First-principles data

crystal, symmetry, case, experiment, functional, calculated band-gap energy [eV]
Si6CSn4Ge, P1, at 4 GPa, -, HSE06 hybrid DFT, 0.4
RbAgC2, P42/mmc, -, -, HSE06 hybrid DFT, 3.8
CdSbO2F, P21/m, -1% uniaxial strain along [010], -, HSE06+D3, 3.1
Zr₃W₃Ir₂, Pmm2, on the lattice of Zr3Nb3Ir2, -, HSE06 hybrid DFT, 0.0
AgCu2GaS4, Pmn21, -1% uniaxial strain along [001], -, BLYP, 0.0
TaTiCo₃Al₃, Pmm2, -, -, HSE06 hybrid DFT, 0.0
ordered In₀.₅Al₀.₅S, C2/c, on the lattice of InAlSe2, -, SCAN0, 2.2
Ta₇Li₆, R3̄m, -, -, N12, 0.0
pyrochlore bismuth stannate, -, +1% biaxial strain in the (110) plane, "unstrained Bi2Sn2O7 (phase not stated): optical gap 2.75 eV (Tauc plot, hydrothermal powder, UV-vis diffuse reflectance)", HSE06 hybrid DFT, 3.8
Ta₄N₅, I4/m, -3% uniaxial strain along [100], -, SCAN+rVV10, 0.0
Ru₂CoPtNi₂, P4mm, on the lattice of Fe2CoPtNi2, -, HSE06 hybrid DFT, 0.0
ordered PbGe₀.₂Sn₀.₈, R3m, -, -, DFT (PBEsol), 0.0